Compound; Space group; System; Method; Remark; Result
triclinic iron(III) vanadate; P-1; temperature: 300; Boltzmann equation in PET-OMat, on a structure that the potential relaxed and DFT didn't; without scattering by spins; "b-axis lattice thermal conductivity at room temperature (machine-learned interatomic potential, phonon BTE) 3.60 W/mK; lattice contribution to the c-axis thermal conductivity at room temperature from Boltzmann transport theory with a machine learning potential (MLP) 3.23 W/mK"
MgCuTmS3; R3m; -; r2SCAN+rVV10; 4f moments left out; net spin moment 0.00 Bohr magnetons per atom
LiAg2Sb; Cmcm; -; DFT-r2SCAN; -; "G 26 GPa; modulus of elasticity 68 GPa"
In4MgSe7; C2; (100)-oriented surface; DFT-r2SCAN; -; specific surface energy 0.46 J/m2
V2BrClF4; P21/m; -; r2SCAN+U+rVV10; -; mean atomic volume 17.3 Å^3/atom
Y2Gd2O4TeF2; P21/c; -; r2SCAN with the gap of HSE06, with independent particles; -; "extinction coefficient k of the film at 193 nm 1.14; 193 nm refractive index (RI) of the film 2.10"
La3TiBi5; P63/mcm; -; DFT-r2SCAN; -; net spin moment 0.00 Bohr magnetons per atom
2H-tungsten telluride; P63/mmc; -; G₀W₀@r2SCAN, with spin-orbit coupling where it matters, at 300 K; -; conduction-band density of states mass from G₀W₀ 1.72 mₑ
Ca2InO4H3; R3m; -; HSEsol; -; calculated band gap 1.42 eV
Ga2HgSi6Se2; R-3m; -; HSEsol; -; "calculated smallest direct gap 1.54 eV; volumetric mass density 4.34 g/cm^3; energy relative to competing phases 31 meV atom⁻¹"
Ga2HfMg; P4/mmm; (311)-oriented surface; DFT-PBEsol; -; electron work function 3.75 eV
RuLa3N5; P4/ncc; -; r2SCAN+rVV10; -; "largest site-resolved magnetic moment 0.59 μB; μ_0M 0.00 T; magnitude of the spin polarisation P at the Fermi energy 0.00 %; FM stabilisation energy against the most favourable competing order -70.5 meV per magnetic atom"